Computed values

We ran HSE06-D3(BJ)//r2SCAN+rVV10 on the reaction Al-O-H* + GaMe3 → Al-O-GaMe2* + CH4 (next cycle's ligand exchange; following O-H* + AlMe3 → O-AlMe2* + CH4 and then O-AlMe2* + H2O → O-AlMe(OH)* + CH4 and then O-AlMe(OH)* + H2O → O-Al(OH)2* + CH4; the grafted Al is bonded to one O and one OH of the surface) on SiO2(101) (α-cristobalite, 4.9 single silanols/nm²) (1.63 nm² supercell) (remark: not checked against measurements; the reference surface relaxed to a lower form; the starting fragment isn't quite the equation's) and found that its reactant E_ad (negative for exothermic adsorption) is -1.08 eV, its final-state energy with the by-product desorbed, referenced to the isolated reactants is -1.92 eV, its energy of reaction with all products still adsorbed, relative to the isolated reactants is -2.15 eV and its gaseous product desorption energy is 0.23 eV. When the reaction Si-H* + SiH2(NEt2)2 → Si-NEt2* + SiH3(NEt2) (ligand's swap with surface hydrogen) on H/Si(100)-(2×1) with one H at each end of every dimer (1.18 nm² supercell) is calculated with r2SCAN+rVV10 (remark: not checked against measurements), the reactant E_ad (negative for exothermic adsorption) is -0.64 eV, the final-state energy with the by-product desorbed, referenced to the isolated reactants is 0.09 eV, the energy of reaction with all products still adsorbed, relative to the isolated reactants is -0.38 eV and the gaseous product desorption energy is 0.47 eV. When the reaction GeH3SiH3(g) → GeH3* + SiH3* (dissociative adsorption; the two halves go to facing atoms of two dimer rows) at whichever two nearby dimer atoms give the lowest path (bare Ge and bare Ge) on adsorbate-free Ge(001)-(2×1) (2.56 nm² surface cell) is calculated with RPBE//r2SCAN+rVV10 (remark: not checked against measurements), the pre-reaction adsorption energy, negative when bound is 0.20 eV, the E_rxn (product vs. separated reactants) is -0.61 eV and the energy of the product at the best site found, relative to the separated reactants is -1.04 eV. When the etch step (*N)2(*NH)Si(OH) + HCl(g) → (*N)2(*NH)SiCl + H2O(g) (HCl replacing OH) on (0001) face of beta-Si3N4 carrying 6.0 NH2 and 6.0 NH groups per square nanometer (1.50 nm² surface cell) is calculated with HSE06-D3(BJ)//r2SCAN+rVV10 (remark: not checked against measurements; a proton is already shared or passed in the adsorbed state), the initial-state adsorption energy E_ad (negative for binding) is -1.01 eV.